Simulation summary

| formula | method | energy relative to the wurtzite structure [meV/atom] |
|---|---|---|
| zinc-blende aluminum nitride | r²SCAN+D3(BJ) | 24.86 |